Computed values

| Compound | Space group | System | Method | Remark | Defect formation energy [eV] |
|---|---|---|---|---|---|
| hexagonal Ru6YP4 | P-6m2, no. 187 | neutral ruthenium vacancy defect (11-fold site), 33-atom cell, from the pure elements | MS0 | doubtful: it includes the strain energy of another functional's geometry | 1.97 |
| hexagonal Zn2Ag3La | P6/mmm, no. 191 | neutral zinc vacancy defect, 36-atom cell, from the pure elements | PET-MAD-S 1.6 (machine-learned potential) | - | 1.11 |